Computed values

WC predicts that tetragonal Ti4CoAg [P4/mmm] has a magnetic moment of 0.1 μB per atom.

DFT (LDA) gives tetragonal Ti2CrIr2NiAl2 [P-4m2] a calculated band gap Eg of 0.0 eV.